Computed values

r2SCAN meta-GGA predicts that Co2VSi [I4/mmm] (no spin) has an average volume per atom of 10.9 Å3/atom.
r²SCAN+rVV10 gives CsLa2I7 (cesium lanthanum iodide) [Cmmm, #65] an enthalpy of formation of -1.70 eV per atom.
r²SCAN+D4 predicts that Bi2TeSe6 [C2/m, #12] has an average volume per atom of 27.7 Å3/atom.
r2SCAN meta-GGA predicts that a neutral missing Cu atom in stannite-type Cu2CdSiTe4 has a vacancy-induced change in total magnetic moment of 0.00 Bohr magnetons.